DFT (PBEsol) predicts that Ca4PTe2Cl in I4/mmm, tetragonal has a minimum optical phonon frequency ω_min at the Γ point (imaginary modes negative) of 48.73 cm^-1, a mean high-frequency relative permittivity of 6.259, a n_avg (long-wavelength limit, mean over directions) of 2.502 and a birefringence (ne − no) of -0.015.
PET-OMat-S (machine-learned potential) predicts that W2VC3 in Cm has a minimum optical phonon frequency ω_min at the Γ point (imaginary modes negative) of 175.0 cm^-1.